{"compound": "FeTi2Si2", "space_group": "P4/mbm", "method": "LDA", "near-Fermi-level density of states (DOS, window half-width ≈ 0.2 eV) [states/eV per atom]": 0.625, "spin polarisation near the Fermi level [%]": -12.14, "largest local magnetic moment (spin contribution) [μB]": 1.804}
{"compound": "orthorhombic Sr2MoO4", "space_group": "Fmmm, orthorhombic", "method": "AM05", "near-Fermi-level density of states (DOS, window half-width ≈ 0.4 eV) [states/eV per atom]": 0.370}
{"compound": "triclinic Zr6RuS", "space_group": "P-1, triclinic", "method": "r2SCAN", "near-Fermi-level density of states (DOS, window half-width ≈ 0.4 eV) [states/eV per atom]": 0.677}
{"compound": "tetragonal TiMoCo6", "space_group": "P4/mmm, tetragonal", "method": "PBEsol", "near-Fermi-level density of states (DOS, window half-width ≈ 0.4 eV) [states/eV per atom]": 1.062}
{"compound": "tetragonal CoNi", "space_group": "I4_1/amd, tetragonal", "system": "Pt_{Co}, 1 of 16 replaced", "method": "r2SCAN", "energy of substitution [eV]": -0.17}
{"compound": "tetragonal IrGaO4", "space_group": "I4_1md, tetragonal", "system": "C_{O} (next to 2 Ga and 1 Ir), 12.5% C-doped", "method": "r2SCAN", "remark": "doubtful: the result may have an error that comes from the set-up or the analysis", "average distance from the dopant site to its 3 nearest neighbors [Å]": 2.099}
{"compound": "tetragonal NbPt6Ga", "space_group": "P4/mmm, tetragonal", "system": "V_{Ga}^×, simulation box of 32 atoms", "method": "r2SCAN", "mean outward NN displacement Δr around the defect [Å]": -0.015, "max. displacement of host atoms [Å]": 0.059}
{"compound": "rhombohedral Cs2K2CdAs2", "space_group": "R-3m, rhombohedral", "method": "SevenNet-l3i5 (machine-learned potential)", "incompressibility [GPa]": 13}
{"compound": "tetragonal Ba2O", "space_group": "P4/nmm, tetragonal", "system": "(1 0 0) facet, film 12.6 angstroms in thickness", "method": "r²SCAN+SOC", "vacuum work function [eV]": 2.06}
{"compound": "orthorhombic Ag2AsSe3", "space_group": "Imm2, orthorhombic", "system": "(0 1 0) facet, film 12.0 angstroms in thickness", "method": "PET-MAD-S 1.6 (machine-learned potential)", "specific surface energy [J m-2]": 0.19}
{"compound": "orthorhombic ZrIBr2", "space_group": "Cmcm, orthorhombic", "system": "Se_{Br}, 1 of 16 replaced", "method": "r²SCAN+D3(BJ)+SOC", "remark": "doubtful: it includes the strain energy of another functional's geometry", "energy of substitution [eV]": 0.24}
{"compound": "cubic ordered Ba0.5Sr0.25Ca0.25", "space_group": "F-43m, cubic", "system": "(1 1 0) facet, film 16.6 angstroms in thickness", "method": "r2SCAN", "remark": "doubtful", "near-Fermi-level density of states (DOS, window half-width ≈ 0.2 eV) [states/eV per atom]": 1.463}